We ran PET-OMat-S (machine-learned potential) on LaY5PSb5 (Cm) and found that its Hill-averaged shear modulus GH is 32.99 GPa, its Young's modulus (Voigt–Reuss–Hill average) is 83.45 GPa, its Γ-point frequency of the computational cell's topmost phonon branch is 226.4 cm⁻¹, its mixing enthalpy with respect to C2/m La6PSb5 and C2/m Y6PSb5 is 2.054 meV/atom, its isotropic Poisson ratio (VRH) is 0.265 and its polycrystalline longitudinal elastic wave velocity vl is 4.233 km/s.

When Pd4Au2Cu5 (C2/m) is calculated with EAM (force field), the Hill-averaged shear modulus GH is 37.38 GPa, the Young's modulus (Voigt–Reuss–Hill average) is 103.3 GPa, the isotropic Poisson ratio (VRH) is 0.382, the polycrystalline longitudinal elastic wave velocity vl is 3.994 km/s, the aggregate shear-wave velocity VS is 1.743 km/s and the elastic Debye temperature θD is 243.4 K.

When Sc4HfTiNb2Ge4 (I-42m) is calculated with MACE-MPA-0 (machine-learned potential), the Hill-averaged shear modulus GH is 49.05 GPa, the Young's modulus (Voigt–Reuss–Hill average) is 127.1 GPa, the Γ-point frequency of the computational cell's topmost phonon branch is 229.6 cm⁻¹, the mixing enthalpy with respect to P-4m2 Sc2TiNbGe2 and P-4m2 Sc2HfNbGe2 is 8.608 meV/atom, the isotropic Poisson ratio (VRH) is 0.296 and the polycrystalline longitudinal elastic wave velocity vl is 5.146 km/s.

When CsRb3Cd2Sn2Te8 (P222) is calculated with PET-MAD-S 1.6+D3(BJ) (machine-learned potential), the Hill-averaged shear modulus GH is 12.28 GPa, the Young's modulus (Voigt–Reuss–Hill average) is 30.61 GPa, the Γ-point frequency of the computational cell's topmost phonon branch is 195.0 cm⁻¹, the mixing enthalpy with respect to I-42m Rb2CdSnTe4 and I-42m Cs2CdSnTe4 is 2.163 meV/atom, the isotropic Poisson ratio (VRH) is 0.246 and the polycrystalline longitudinal elastic wave velocity vl is 2.620 km/s.

When In3AlGa2P6 (Cm) is calculated with DFT-PBEsol, the Hill-averaged shear modulus GH is 39.55 GPa, the Young's modulus (Voigt–Reuss–Hill average) is 100.9 GPa, the Γ-point frequency of the computational cell's topmost phonon branch is 407.3 cm⁻¹, the mixing enthalpy with respect to Cm InGaP2 and Cm InAlP2 is 0.224 meV/atom, the isotropic Poisson ratio (VRH) is 0.276 and the Vickers hardness (empirical model) is 5.972 GPa.

We ran SevenNet-l3i5 (machine-learned potential) on RbMn3Cr2S8 (C2/m) and found that its Hill-averaged shear modulus GH is 24.76 GPa, its Young's modulus (Voigt–Reuss–Hill average) is 47.73 GPa, its Γ-point frequency of the computational cell's topmost phonon branch is 321.8 cm⁻¹, its mixing enthalpy with respect to C2/m RbCr5S8 and C2/m RbMn5S8 is 5.058 meV/atom, its isotropic Poisson ratio (VRH) is -0.036 and its polycrystalline longitudinal elastic wave velocity vl is 3.501 km/s.

When MgAgInSe3 (Cm) is calculated with DFT-PBEsol, the Hill-averaged shear modulus GH is 13.62 GPa, the Young's modulus (Voigt–Reuss–Hill average) is 37.52 GPa, the isotropic Poisson ratio (VRH) is 0.377, the polycrystalline longitudinal elastic wave velocity vl is 3.727 km/s and the aggregate shear-wave velocity VS is 1.656 km/s.

We ran PET-OMAD-S (machine-learned potential) on Mg2Hg2SeS3 (Pm) and found that its Hill-averaged shear modulus GH is 14.78 GPa, its Young's modulus (Voigt–Reuss–Hill average) is 40.61 GPa, its Γ-point frequency of the computational cell's topmost phonon branch is 342.4 cm⁻¹, its mixing enthalpy with respect to Pmn21 MgHgSe2 and Pmn21 MgHgS2 is 15.35 meV/atom, its isotropic Poisson ratio (VRH) is 0.374 and its polycrystalline longitudinal elastic wave velocity vl is 3.738 km/s.

When Hf2PtNiSi2 (R3m) is calculated with MACE-MPA-0 (machine-learned potential), the Hill-averaged shear modulus GH is 65.29 GPa, the Young's modulus (Voigt–Reuss–Hill average) is 173.5 GPa, the single-crystal elastic constant C11 is 253.9 GPa, the single-crystal elastic constant C12 is 124.6 GPa, the single-crystal elastic constant C13 is 123.2 GPa and the single-crystal elastic constant C33 is 272.1 GPa.

When MnCo4 (I4/m) is calculated with MEAM (force field), the Hill-averaged shear modulus GH is 73.85 GPa, the Young's modulus (Voigt–Reuss–Hill average) is 196.0 GPa, the single-crystal elastic constant C11 is 274.1 GPa, the single-crystal elastic constant C12 is 141.5 GPa, the single-crystal elastic constant C13 is 151.7 GPa and the single-crystal elastic constant C33 is 263.4 GPa.

When BaSrSi (Pnma) is calculated with MACE-MPA-0 (machine-learned potential), the Hill-averaged shear modulus GH is 13.97 GPa, the Young's modulus (Voigt–Reuss–Hill average) is 36.43 GPa, the isotropic Poisson ratio (VRH) is 0.304, the polycrystalline longitudinal elastic wave velocity vl is 3.544 km/s, the aggregate shear-wave velocity VS is 1.881 km/s and the elastic Debye temperature θD is 190.5 K.

We ran hybrid DFT (HSE06) on ZnCdHgS3 (Cc) and found that its Hill-averaged shear modulus GH is 22.61 GPa, its Young's modulus (Voigt–Reuss–Hill average) is 60.68 GPa, its mixing enthalpy with respect to Cmc21 Cd2HgS3 and Cmc21 Zn2HgS3 is 1.877 meV/atom, its isotropic Poisson ratio (VRH) is 0.342, its polycrystalline longitudinal elastic wave velocity vl is 4.113 km/s and its aggregate shear-wave velocity VS is 2.016 km/s.

We ran DFT (r2SCAN) on La2Yb2Se5S (Cm) and found that its Hill-averaged shear modulus GH is 30.17 GPa, its Young's modulus (Voigt–Reuss–Hill average) is 78.97 GPa, its mixing enthalpy with respect to Cmcm LaYbS3 and Cmcm LaYbSe3 is 13.46 meV/atom, its isotropic Poisson ratio (VRH) is 0.309, its polycrystalline longitudinal elastic wave velocity vl is 4.057 km/s and its aggregate shear-wave velocity VS is 2.134 km/s.

We ran DFT-PBEsol on SrCa3Cu2Sb2 (P-4m2) and found that its Hill-averaged shear modulus GH is 25.59 GPa, its Young's modulus (Voigt–Reuss–Hill average) is 64.14 GPa, its Γ-point frequency of the computational cell's topmost phonon branch is 201.9 cm⁻¹, its mixing enthalpy with respect to Fm-3m Sr2CuSb and Fm-3m Ca2CuSb is 7.834 meV/atom, its isotropic Poisson ratio (VRH) is 0.253 and its polycrystalline longitudinal elastic wave velocity vl is 4.072 km/s.

When BeZn3Se2S2 (Cmm2) is calculated with PET-MAD-S 1.6 (machine-learned potential), the Hill-averaged shear modulus GH is 38.41 GPa, the Young's modulus (Voigt–Reuss–Hill average) is 97.70 GPa, the Γ-point frequency of the computational cell's topmost phonon branch is 493.3 cm⁻¹, the mixing enthalpy with respect to P-43m BeZn3Se4 and P-43m BeZn3S4 is 11.88 meV/atom, the isotropic Poisson ratio (VRH) is 0.272 and the polycrystalline longitudinal elastic wave velocity vl is 5.213 km/s.

We ran PET-OMat-S (machine-learned potential) on Fe13InGa2 (Amm2) and found that its Hill-averaged shear modulus GH is 50.63 GPa, its Young's modulus (Voigt–Reuss–Hill average) is 133.7 GPa, its Γ-point frequency of the computational cell's topmost phonon branch is 325.0 cm⁻¹, its mixing enthalpy with respect to Amm2 Fe13Ga3 and Amm2 Fe13In3 is 14.40 meV/atom, its isotropic Poisson ratio (VRH) is 0.320 and its polycrystalline longitudinal elastic wave velocity vl is 4.840 km/s.

We ran PET-OMAD-S (machine-learned potential) on Y2Pt2Bi (P4/mbm) and found that its Hill-averaged shear modulus GH is 38.61 GPa, its Young's modulus (Voigt–Reuss–Hill average) is 102.8 GPa, its single-crystal elastic constant C11 is 149.3 GPa, its single-crystal elastic constant C12 is 90.13 GPa, its single-crystal elastic constant C13 is 76.48 GPa and its single-crystal elastic constant C33 is 134.0 GPa.

We ran SevenNet-0 (machine-learned potential) on Ti6Al2C (Fm-3m) and found that its Hill-averaged shear modulus GH is 24.55 GPa, its Young's modulus (Voigt–Reuss–Hill average) is 69.10 GPa, its single-crystal elastic constant C11 is 139.6 GPa, its single-crystal elastic constant C12 is 116.9 GPa, its single-crystal elastic constant C44 is 40.92 GPa and its isotropic Poisson ratio (VRH) is 0.407.

When Ca2SnSiO6 (C2/m) is calculated with MACE-MPA-0 (machine-learned potential), the Hill-averaged shear modulus GH is 86.37 GPa, the Young's modulus (Voigt–Reuss–Hill average) is 217.7 GPa, the Γ-point frequency of the computational cell's topmost phonon branch is 719.2 cm⁻¹, the isotropic Poisson ratio (VRH) is 0.260, the polycrystalline longitudinal elastic wave velocity vl is 7.449 km/s and the aggregate shear-wave velocity VS is 4.241 km/s.

When Sc2Rh4Pt2B (I4/mmm) is calculated with SevenNet-0 (machine-learned potential), the Hill-averaged shear modulus GH is 36.87 GPa, the Young's modulus (Voigt–Reuss–Hill average) is 103.7 GPa, the single-crystal elastic constant C11 is 241.4 GPa, the single-crystal elastic constant C12 is 149.6 GPa, the single-crystal elastic constant C13 is 157.1 GPa and the single-crystal elastic constant C33 is 252.7 GPa.

When Sc3In2Al3N8 (P3m1) is calculated with PET-OMat-S+D3(BJ) (machine-learned potential), the Hill-averaged shear modulus GH is 60.49 GPa, the Young's modulus (Voigt–Reuss–Hill average) is 160.6 GPa, the single-crystal elastic constant C11 is 246.4 GPa, the single-crystal elastic constant C12 is 111.9 GPa, the single-crystal elastic constant C13 is 112.1 GPa and the single-crystal elastic constant C33 is 232.8 GPa.

When Y6As5Bi (C2/m) is calculated with MACE-MPA-0 (machine-learned potential), the Hill-averaged shear modulus GH is 45.50 GPa, the Young's modulus (Voigt–Reuss–Hill average) is 112.4 GPa, the isotropic Poisson ratio (VRH) is 0.235, the polycrystalline longitudinal elastic wave velocity vl is 4.703 km/s, the aggregate shear-wave velocity VS is 2.766 km/s and the elastic Debye temperature θD is 308.1 K.

We ran SevenNet-l3i5 (machine-learned potential) on Ba3LaO4 (I4/mmm) and found that its Hill-averaged shear modulus GH is 25.75 GPa, its Young's modulus (Voigt–Reuss–Hill average) is 67.72 GPa, its single-crystal elastic constant C11 is 116.4 GPa, its single-crystal elastic constant C12 is 53.92 GPa, its single-crystal elastic constant C13 is 50.36 GPa and its single-crystal elastic constant C33 is 56.54 GPa.

We ran PET-MAD-S 1.6+D3(BJ) (machine-learned potential) on Mo3S3SeTe2 (Cm) and found that its Hill-averaged shear modulus GH is 29.71 GPa, its Young's modulus (Voigt–Reuss–Hill average) is 72.46 GPa and its isotropic Poisson ratio (VRH) is 0.219.

When Hg2Zn2S3Te (P3m1) is calculated with MACE-MPA-0 (machine-learned potential), the Hill-averaged shear modulus GH is 14.64 GPa, the Young's modulus (Voigt–Reuss–Hill average) is 39.64 GPa, the single-crystal elastic constant C11 is 60.89 GPa, the single-crystal elastic constant C12 is 32.26 GPa, the single-crystal elastic constant C13 is 34.22 GPa and the single-crystal elastic constant C33 is 89.37 GPa.

When Mg2Cd2Zn4Te5Se3 (Pm) is calculated with PET-OMat-S+D3(BJ) (machine-learned potential), the Hill-averaged shear modulus GH is 16.65 GPa, the Young's modulus (Voigt–Reuss–Hill average) is 44.59 GPa, the Γ-point frequency of the computational cell's topmost phonon branch is 296.1 cm⁻¹, the mixing enthalpy with respect to R3m MgCdZn2Te4 and R3m MgCdZn2Se4 is 8.343 meV/atom, the isotropic Poisson ratio (VRH) is 0.339 and the polycrystalline longitudinal elastic wave velocity vl is 3.658 km/s.

We ran EAM (force field) on Mg2Pd2Ag3Au9 (C2) and found that its Hill-averaged shear modulus GH is 28.97 GPa, its Young's modulus (Voigt–Reuss–Hill average) is 80.84 GPa, its Γ-point frequency of the computational cell's topmost phonon branch is 307.2 cm⁻¹, its mixing enthalpy with respect to I4/mmm MgPdAu6 and I4/mmm MgPdAg6 is -2.791 meV/atom, its isotropic Poisson ratio (VRH) is 0.395 and its polycrystalline longitudinal elastic wave velocity vl is 3.408 km/s.

When ZnAlSbTe (R3m) is calculated with PET-OMAD-S (machine-learned potential), the Hill-averaged shear modulus GH is 26.81 GPa, the Young's modulus (Voigt–Reuss–Hill average) is 68.05 GPa, the single-crystal elastic constant C11 is 88.72 GPa, the single-crystal elastic constant C12 is 31.09 GPa, the single-crystal elastic constant C13 is 25.86 GPa and the single-crystal elastic constant C33 is 98.72 GPa.

We ran SevenNet-0+D3(BJ) (machine-learned potential) on LaTlI (P-3m1) and found that its Hill-averaged shear modulus GH is 7.31 GPa, its Young's modulus (Voigt–Reuss–Hill average) is 19.91 GPa, its single-crystal elastic constant C11 is 47.49 GPa, its single-crystal elastic constant C12 is 28.51 GPa, its single-crystal elastic constant C13 is 20.15 GPa and its single-crystal elastic constant C33 is 19.85 GPa.

When SrTl2AsP (P1) is calculated with PET-OMAD-S (machine-learned potential), the Hill-averaged shear modulus GH is 24.42 GPa, the Young's modulus (Voigt–Reuss–Hill average) is 61.45 GPa, the Γ-point frequency of the computational cell's topmost phonon branch is 255.7 cm⁻¹, the mixing enthalpy with respect to R-3m SrTl2As2 and R-3m SrTl2P2 is 1.310 meV/atom, the isotropic Poisson ratio (VRH) is 0.258 and the polycrystalline longitudinal elastic wave velocity vl is 3.254 km/s.

We ran PET-OMat-S (machine-learned potential) on Mn5Te6 (R-3) and found that its Hill-averaged shear modulus GH is 23.04 GPa, its Young's modulus (Voigt–Reuss–Hill average) is 57.64 GPa, its single-crystal elastic constant C11 is 69.94 GPa, its single-crystal elastic constant C12 is 26.35 GPa, its single-crystal elastic constant C13 is 25.24 GPa and its single-crystal elastic constant C33 is 55.64 GPa.

When Zr3CoAl3Sn2 (P-62m) is calculated with MACE-MPA-0 (machine-learned potential), the Hill-averaged shear modulus GH is 51.91 GPa, the Young's modulus (Voigt–Reuss–Hill average) is 132.6 GPa, the single-crystal elastic constant C11 is 146.2 GPa, the single-crystal elastic constant C12 is 77.52 GPa, the single-crystal elastic constant C13 is 68.99 GPa and the single-crystal elastic constant C33 is 172.4 GPa.